Computed values

| crystal | space group | functional | result |
|---|---|---|---|
| Ca3Au3Ga2 | Cmcm | r²SCAN | calculated band gap 0.00 eV |
| Co1 Cu1 Y2 | Amm2, orthorhombic | r²SCAN | hyperbolic bandwidth 0.00 eV; mean imaginary dielectric constant ε₂ due to interband transitions at wavelengths of 800 to 2500 nm 35 |
| F11 Ni1 Pt2 | Ibam, orthorhombic | r2SCAN+U+rVV10 | normalized volume derivative of the magnetic moment, (V/M)(dM/dV) 0.00; bulk modulus B 57.7 GPa |
| Ba1 Ge2 Pt1 Si1 | I4mm, tetragonal | r²SCAN | Vzz at the Ba nucleus 4.17 ×10²¹ V/m²; quadrupole asymmetry parameter for barium 0.00; magnitude of e²qQ/h at the Ba site 23.8 MHz; max. NQR freq. (Ba) 11.9 MHz; Vzz at the Ge nucleus 10.3 ×10²¹ V/m²; quadrupole asymmetry parameter for germanium 0.60 |